Computed values

* NiPdO₃ in R3̄: r2SCAN+U root mean square atomic displacement (Ni, ∥ c, 298 K) 0.065 Å, root-mean-square displacement of nickel perpendicular to the c axis at 298 K 0.062 Å, root mean square atomic displacement (Pd, ∥ c, 298 K) 0.053 Å, root-mean-square displacement of palladium perpendicular to the c axis at 298 K 0.049 Å, root mean square atomic displacement (O, ∥ c, 298 K) 0.071 Å, root-mean-square displacement of oxygen perpendicular to the c axis at 298 K 0.066 Å
* Ag₃VSe₂S₂ in Cmm2: r2SCAN (remark: signs depend on the cell's orientation) NLO coefficient d33 -12.8 pm/V, NLO coefficient d31 -4.49 pm/V, NLO coefficient d32 -0.83 pm/V
* Cu₂HgSnSe₂S₂ in C2: r2SCAN + SOC (remark: The undoped crystal's own electrons and holes change the coefficient by 10 μV/K or more up to 10¹⁹ per cm³ at 300 K, up to 10²⁰ at 600 K and up to 10²⁰ at 900 K, and the second set's often at heavier doping and lower temperature too. Those values, of which some even have their sign reversed, hang on the gap, and on giving electrons and holes the same relaxation time. r2SCAN can close a real gap. HSE06 gives these bands a gap of 0.49 eV) intrinsic Seebeck coefficient along the direction of highest electrical conductivity at room temperature -39 μV/K, intrinsic Seebeck coefficient along the direction of highest electrical conductivity at 600 K -40 μV/K, intrinsic Seebeck coefficient along the direction of highest electrical conductivity at 900 K -51 μV/K, thermoelectric power of the undoped crystal along its second-best conducting axis at room temperature -47 μV/K, thermoelectric power of the undoped crystal along its second-best conducting axis at 600 K -34 μV/K, thermoelectric power of the undoped crystal along its second-best conducting axis at 900 K -41 μV/K
* LiSr₂(CN₂)I₃ in Fd3̄m: r2SCAN vibrational free energy at 50 K 52 meV atom⁻¹, vibrational free energy at 100 K 47 meV atom⁻¹, vibrational free energy at 200 K 24 meV atom⁻¹, vibrational free energy at 298 K -8 meV atom⁻¹, vibrational free energy at 600 K -145 meV atom⁻¹, vibrational free energy at 1000 K -384 meV atom⁻¹
* orthorhombic LiTiO(PO₄): r2SCAN mean force-constant self-term for Li 47 N/m, mean force-constant self-term for Ti 447 N/m, mean force-constant self-term for P 992 N/m, mean force-constant self-term for O 329 N/m
* MgZnSe2 in P3m1: r2SCAN and r2SCAN+rVV10 highest polar longitudinal optical phonon frequency 337 cm-1
* Sr2Mn2OSe2F2 in I4/mmm: r2SCAN highest phonon frequency ω_max 487 cm-1, highest LO phonon frequency at Γ 486 cm-1, average phonon wavenumber 183 cm-1, Debye temperature from the mean phonon frequency 351 K, largest frequency gap in the phonon band structure 57 cm-1, phonon zero-point energy E_ZP 34.0 meV atom⁻¹
* LiSr3NbO6 in R-3c, electrons: r2SCAN + SOC Seebeck coefficient at 600 K and a carrier concentration of 1e+18 cm⁻³ -747 μV/K, Seebeck coefficient at 600 K and a carrier concentration of 1e+19 cm⁻³ -548 μV/K, Seebeck coefficient at 600 K and a carrier concentration of 1e+20 cm⁻³ -351 μV/K, Seebeck coefficient at 600 K and a carrier concentration of 1e+21 cm⁻³ -156 μV/K
* Bi₄Ti₃O₁₂ in Aea2: r2SCAN shortest Ti–O bond length 1.76 Å, shortest Bi–O bond length 2.19 Å
* CdGa₄As₄Se in R3m: r2SCAN position of the strongest Raman peak 261 cm-1, area percentage of the strongest Raman peak 35, scattering efficiency of the strongest Raman line 3100 ×10⁻⁹ per cm per sr, sum of the scattering efficiencies of all Raman lines 8700 ×10⁻⁹ per cm per sr, orientationally averaged clamped-ion permittivity 10.90
* orthorhombic NdGaO₃: r2SCAN root-mean-square displacement of Nd along one axis at 0 K 0.032 Å, root-mean-square displacement of Ga along one axis at 0 K 0.034 Å, root-mean-square displacement of O along one axis at 0 K 0.054 Å
* Ga2SeS in P-3m1, at 600 K: r2SCAN+rVV10 median heat-carrier speed in the most thermally conductive direction 2.0 km s⁻¹, median relaxation time τ of the heat carriers in the direction of maximum thermal conductivity 15 ps